Simulation summary

r²SCAN+rVV10 run on Lu-substituted wurtzite AlN (33.3% cation-site substitution), (0001) film, equibiaxial strain -1%, one SQS realization (Al32Lu16N48), single polarization domain (remark: not checked against measurements) finished: elastic modulus C11 = 291 GPa, elastic modulus C12 = 145 GPa, elastic modulus C13 = 131 GPa, elastic modulus C33 = 248 GPa, elastic modulus C44 = 82 GPa
r²SCAN+rVV10 run on polar orthorhombic (Pca21) Hf0.5Zr0.5O2 with Ti on 6.25% of the cation sites, film constrained in plane to the (111) net of the polar phase, biaxially strained by -2%, own lowest-energy orientation, alloy modeled by one Hf15Zr15Ti2O64 SQS (remark: not checked against measurements) finished: calculated band-gap energy (counting any defect levels) = 3.5 eV
r²SCAN-D4//ωB97X-D3(BJ) run on gas-phase electron-impact dissociative ionization e + LaBr2(NH2) → LaBr2⁺ + NH2 + 2e (remark: not checked against measurements) finished: 0 K thermochemical threshold energy = 9.99 eV
DFT-LDA run on P42/nmc HfO2 with 12.5 cation% Si layered plane by plane into adjacent cation planes normal to the polar phase's c-axis, relaxed lattice, Hf28Si4O64 simulation cell (remark: the same calculation in r2SCAN+rVV10 missed its lab check; the tetragonal cell is distorted, and is tetragonal only on average; the atoms moved further after the cell was relaxed, which leaves some stress) finished: mean strain-clamped static permittivity, electronic plus ionic = 30.9, minimum principal static dielectric constant (clamped, constant strain) = 18.6, median principal value of the static relative permittivity tensor, constant strain = 33.5, highest principal static k value at fixed strain = 40.8
transition-state theory on r²SCAN+rVV10 run on bare Cu(111), reaction HfCp(NMe2)3 → Hf(C5H5)(NMe2)2* + NMe2* (HfCp(NMe2)3 = (cyclopentadienyl)tris(dimethylamido)hafnium) at a full inhibitor layer of 1,3-dimethylimidazol-2-ylidene (bound by IMe → C5H7N2* + ½ H2; 3.4 per nm²), 1.48 nm² cell, gas at 10 Pa (remark: not checked against measurements; a surface atom is drawn up, over an unknown barrier; from a constrained structure, not a true saddle; the final products' energy is unknown; with estimated vibrations) finished: log10 of the net turnover frequency in s⁻¹ at 150 °C, neglecting competing reactions = -41.0, log10 of the net turnover frequency in s⁻¹ at 250 °C, neglecting competing reactions = -34.2, log10 of the net turnover frequency in s⁻¹ at 350 °C, neglecting competing reactions = -29.6
HSE06 on r²SCAN+rVV10 geometries run on rock salt GaN with Sc on 16.7% of the cation sites, stress-free, one quasi-random Ga40Sc8N48 cell (remark: not checked against measurements) finished: VBM relative to wurtzite, aligned at the anions = 0.54 eV, E_CBM − E_CBM(wurtzite), aligned at the anions = -0.45 eV
r²SCAN ΔSCF on HSE06 geometries run on a-HfO2/a-Al2O3 stack, Al atom (bonded to 5 O at 1.81 to 1.98 Å; 5.6 Å into the amorphous Al2O3 from the interface) in a stack (remark: atoms' shifts narrowly missed their lab check; one small model of the interface; the frozen core made Al's shifts 12% off in test molecules) finished: Al 2p CLS vs. mean BE inside a-Al2O3 = -0.12 eV
LAK on r²SCAN geometries run on InGaZnO4 (amorphous, low density, 4.75 g/cm³), Zn atom (bonded to 3 O; to 4 O without the defect; 3.12 Å from the defect) at an O vacancy holding one H (charge +1; as H on metal; the missing O was bonded to 1 In and 3 Zn; nearest metals Zn at 1.9 Å, In at 1.9 Å, Zn at 2.0 Å, Zn at 3.1 Å and Zn at 3.2 Å) (remark: such values missed their lab check; a learned potential made the glass) finished: zinc-67 quadrupolar coupling C_Q = 47.3 MHz